DFT results

With r2SCAN+rVV10, we obtain for Tl2FeAlO4 in I-4, no. 82 a total magnetic moment per atom of 0.00 Bohr magnetons per atom.

With DFT (r2SCAN), we obtain for LaPt2Si in Cmcm, no. 63 a total magnetic moment per atom of 0.00 Bohr magnetons per atom.

Calculations on Mn4NBr5 in P31m, no. 157 with r2SCAN+U+rVV10 yield a cell volume per atom of 25.4 Å3/atom.

Calculations on MnW2O4 in I4_1/amd, no. 141 with r2SCAN+U yield an E(lowest non-altermagnetic order) − E(lowest altermagnetic order) of 110.2 meV per magnetic atom, an average AM spin splitting of 0.070 eV and a maximum altermagnetic splitting ΔE_max of 0.57 eV.

With DFT (PBE), we obtain for AuAlSe2 in I-42d a density of 6.36 g/cm³, an E_hull (compound itself excluded from the hull) of 92 meV atom⁻¹, a cohesive energy of the solid of 3.41 eV atom⁻¹ and an electronic DOS g(E_F) of 0.00 per eV per atom.

Calculations on VSCl3 in P2/c, no. 13 with r2SCAN+U+rVV10 yield a total magnetic moment per atom of 0.00 Bohr magnetons per atom.

With DFT (PBE), we obtain for CuSbF8 in Cmme, no. 67 a density of 3.24 g/cm³, an E_hull (compound itself excluded from the hull) of -7 meV atom⁻¹ and a cohesive energy of the solid of 3.39 eV atom⁻¹.

Calculations on Rb2HfOF4 in P4/mmm, no. 123 with DFT (r2SCAN) yield a cell volume per atom of 20.2 Å3/atom.